DFT results

r2SCAN+U predicts that Tl4AgNp3O12 in Im-3m has an electrons per atom (filled shells, Np 6d) of 1.7, a band centre from the Fermi level (filled shells, Np 6d) of -3.87 eV, an electrons per atom (filled shells, Np 5f) of 3.6, a band centre from the Fermi level (filled shells, Np 5f) of -1.74 eV, an electrons per atom (filled shells, O 2p) of 4.5 and a band centre from the Fermi level (filled shells, O 2p) of -2.42 eV.
DFT (r2SCAN) gives NaCePd2In4 in Amm2 a magnetisation of 0.072 T and a spin polarisation at Fermi level of 10 %.
r2SCAN+rVV10 gives triclinic C24H32N10O10Zn in No. 2 an electrons per atom (filled shells, Zn 3d) of 10, a band centre from the valence band top (filled shells, Zn 3d) of -4.72 eV, an electrons per atom (filled shells, C 2p) of 2.6, a band centre from the valence band top (filled shells, C 2p) of -5.51 eV, an electrons per atom (filled shells, O 2p) of 4.9 and a band centre from the valence band top (filled shells, O 2p) of -4.06 eV.
DFT (r2SCAN) gives cubic LiCaCoH6 in No. 216 an electron density of states mass of 1.5 m_e, an effective density of conduction states at 300 K of 4.6e+19 per cm³, a distance to the next conduction band of 2.95 eV, a hole mass of 28 m_e and a distance to the next valence band of 0.00 eV.